## Au (gold) (P-3, No. 147)
r2SCAN results
ΔEf: 0.02 eV atom⁻¹

## CaZn₂Al₂Ge₂ (P-3m1, No. 164)
PBEsol results
ΔEf: -0.26 eV atom⁻¹

## AlSbO₄ (aluminium antimonate) (P2/c, No. 13)
r2SCAN results
ΔEf: -2.30 eV atom⁻¹

## Sb₂O₃F₃ (Amm2, No. 38)
r2SCAN+rVV10 results
ΔEf: -1.75 eV atom⁻¹

## TiVFe₄Si₂ (R-3m, No. 166), no spin
r2SCAN results
ΔEf: -0.39 eV atom⁻¹

## MgTi₅O₈ (F-43m, No. 216)
r2SCAN results
ΔEf: -3.04 eV atom⁻¹

## Sc₆ReRu₇Sn₂ (R-3m, No. 166)
r2SCAN results
ΔEf: -0.47 eV atom⁻¹

## V₄O₉ (Pnma, No. 62)
r2SCAN results
ΔEf: -2.55 eV atom⁻¹